Ca3PbAg4Bi4 (Cm) by WC (remark: doubtful: it includes the strain energy of another functional's geometry) → excess enthalpy over a mechanical mixture of P63mc CaAgBi and P63mc PbAgBi 8.208 meV per atom
CaPbAg2Bi2 (Cm) by GGA-PBEsol (remark: doubtful: the cell and its end members may not have kept one structure) → excess enthalpy over a mechanical mixture of P63mc CaAgBi and P63mc PbAgBi 10.00 meV per atom
CaPb3Ag4Bi4 (Cm) by HSE (remark: doubtful: it includes the strain energy of another functional's geometry) → excess enthalpy over a mechanical mixture of P63mc CaAgBi and P63mc PbAgBi 12.71 meV per atom